Computed values

Q: What does the study of doping limits (r2SCAN, against HSE06's band edges) give for Zn4PS2I (I-4)?
A: The p-type dopability limit above the valence band edge is 0.98 eV, the n-type Fermi-level pinning position below the conduction band edge is 1.16 eV and the minimum of the electron and hole doping limits is 0.98 eV.

Task: estimate the r2SCAN+U+rVV10 result for LiCuO2 (R-3m).
Answer: largest local moment 0.99 Bohr magnetons, saturation magnetization 0.00 T and energy by which FM order is favored over the best competing order -12 meV per magnetic atom

Q: What does r²SCAN give for MoCoIr2 (Cmcm)?
A: The G is 151 GPa and the elastic modulus (E) is 389 GPa.

Task: estimate the r²SCAN result for NbPd2 (I4/mmm).
Answer: volume 15.9 Å³ per atom